Computed values

## Ca4Cu3Zn [Pmm2], neutral carbon interstitial defect (C_i), 32-atom cell, from the pure elements
PET-OMAD-S (machine-learned potential) results
ΔEf: 1.58 eV

## CrPSe4 [P-1], neutral Li interstitial, 36-atom cell, from the pure elements
r²SCAN results
remark: doubtful: it includes the strain energy of another functional's geometry
ΔEf: -1.25 eV

## PtAg7 [Fm-3m], neutral silver vacancy (V_Ag) (next to 10 Ag and 2 Pt), 32-atom cell, Pt-rich
r2SCAN+SOC results
remark: doubtful: it includes the strain energy of another functional's geometry
ΔEf: 1.00 eV

## HfFe4Ge2 [P42/mnm], neutral iron vacancy (V_Fe), 28-atom cell, from the pure elements
r²SCAN results
ΔEf: 0.63 eV